Computed values

* orthorhombic ScNbB3 (scandium niobium boride) [Cmcm], (111) slab: r²SCAN surface energy per unit area 2.87 J/m²
* orthorhombic Ca3Rh2Sb3 (calcium rhodium antimonide) [Cmcm]: HSE calculated electronic band gap 0.00 eV
* orthorhombic CaB2C6 [Fmm2]: derived from a search for surface states (r2SCAN) (remark: may differ on a face or cut of like energy) surface-to-bulk band gap ratio (semilocal DFT) 0.00 %
* orthorhombic Ag2GeTe3 [Imm2]: r2SCAN+rVV10 heat of formation -0.04 eV/atom
* orthorhombic Ca3Pt2P3 (calcium platinum phosphide) [Cmcm]: r²SCAN mass per unit volume 6.18 g cm⁻³, decomposition energy ΔEd (compound minus competing phases) 49 meV/atom, atomization energy per atom 4.71 eV/atom, Fermi-level density of states 0.25 per eV per atom
* monoclinic Cu2HgGeSeS3 [Cm], Ag replacing Cu: the study of a defect (r2SCAN, against HSE06's band edges) defect formation energy E_f (EF at midgap, most favorable chemical potentials) 0.07 eV
* monoclinic Ce4Te3S4 [C2/m]: r2SCAN+rVV10 (remark: the magnetic order is undecided) maximum local magnetic moment 1.00 μB, μ_0M_s 0.00 T, energy by which FM order is favored over the best competing order -1 meV per magnetic atom
* monoclinic Bi4TeS5 [C2/m]: HSE calculated electronic band gap 1.02 eV
* PbNiIO6 [P312]: HSE (remark: the magnetic order is undecided) maximum local magnetic moment 0.91 μB, μ_0M_s 0.10 T, energy by which FM order is favored over the best competing order 0.0 meV per magnetic atom
* tetragonal TiCo2Al5 intermetallic [I4/mmm]: r²SCAN K0 140 GPa
* triclinic InGa7Ti8F48 (indium gallium titanium fluoride) [P-1]: r2SCAN+U (remark: the magnetic order is undecided) total magnetic moment per atom 0.12 μ_B/atom
* cubic K2Sn2S3 (potassium tin sulfide) [I213]: r2SCAN+rVV10 mean atomic volume 31.2 Å³/atom
* monoclinic aluminium selenide (Al2Se3) [Cc]: DD-RSH-CAM with spin-orbit coupling calculated difference between the lowest direct and fundamental band gaps (E_dir − Eg) in DD-RSH-CAM 0.00 eV
* tetragonal PrAgAs2 (praseodymium silver arsenide) [P4/nmm], (102) slab: r²SCAN (remark: on (102), nearest to As and Pr) activation barrier Ea for dissociative adsorption of H2(g) calculated with the r2SCAN functional 0.53 eV, activation barrier Ea for H2(ads) dissociation calculated with the r2SCAN functional 0.68 eV, r2SCAN TS energy for H2 dissociation relative to the gas-phase molecule and clean surface 0.53 eV
* ordoñezite (zinc antimonate), (001) slab: r²SCAN ionization potential (IP) 7.30 eV
* Be15Ge16SbP32 [P-4]: r²SCAN heat of formation -0.27 eV/atom
* monoclinic Ca8Zr3RuO16 (calcium zirconium ruthenium oxide) [C2/m]: r²SCAN (remark: the magnetic order is undecided) maximum local magnetic moment 1.15 μB, μ_0M_s 0.06 T, energy by which FM order is favored over the best competing order -1 meV per magnetic atom
* trigonal NaY2NS2 [P-3m1]: r²SCAN calculated minimum direct energy gap 2.20 eV
* rhombohedral Ba24Sr7MnO32 (barium strontium manganese oxide) [R3m]: r²SCAN (remark: the magnetic order is undecided) maximum local magnetic moment 3.81 μB, μ_0M_s 0.04 T, energy by which FM order is favored over the best competing order 0.0 meV per magnetic atom
* triclinic Ca8La8Co7InNb8O48 [P1]: r2SCAN+U total magnetic moment per atom 0.03 μ_B/atom
* monoclinic BaMnB2O5 [P21/c]: r²SCAN total magnetic moment per atom 0.00 μ_B/atom
* orthorhombic Sc4AsS2 [Cmcm]: r²SCAN total magnetic moment per atom 0.00 μ_B/atom
* monoclinic Be2Sn2AsP3 [C2]: r2SCAN+rVV10 heat of formation -0.28 eV/atom
* calcium metaborate(I): HSE calculated electronic band gap 7.14 eV
* In31HfTe16S32 [P1]: HSE calculated electronic band gap 0.66 eV
* AgMo6S8 Chevrel phase: r²SCAN G 31 GPa, elastic modulus (E) 82 GPa
* Sc8N7 [Fm-3m]: r²SCAN heat of formation -2.04 eV/atom
* monoclinic Bi2AsS2 [C2/m]: G₀W₀@r2SCAN one-shot GW band gap 0.73 eV
* triclinic ZnNi9O10 (zinc nickel oxide) [P-1]: r2SCAN+U+rVV10 total magnetic moment per atom 0.10 μ_B/atom
* SrZr8Nb7C16 [P-1]: r²SCAN K0 248 GPa
* tetragonal Hg8Cd23ReTe32 (mercury cadmium rhenium telluride) [P-42m]: r2SCAN+rVV10 heat of formation -0.35 eV/atom
* Cu2InO4 [I41/a], neutral O vacancy: r2SCAN with the RPA's correction V_O formation energy (RPA-corrected) 1.84 eV